DFT results

According to r2SCAN+rVV10, γ-TiCu has a density of states within about 0.2 eV of the Fermi energy of 0.577 states/eV per atom and a ⟨v$_F$⟩ of 3.928 10⁵ m/s.
According to WC, LiCaGa in P-6m2 has a cell volume per atom of 22 Å³ per atom.